Computed values

compound	space group	system	method	remark	S 2p core-level binding energy shift relative to substitutional S on the Ge site in charge state 0 [eV]
diamond-cubic germanium	Fd-3m	substitutional As paired with substitutional S (As_Ge–S_Ge), at the measured lattice, charge +1, atom: S with 3 Ge at 2.37 to 2.38 Å, part of the defect	PBEsol ΔSCF on r2SCAN geometries	such values missed their lab check, which had only other elements; one k-point can split like atoms by about 0.3 eV; less sure, as charge may have moved towards the hole	0.12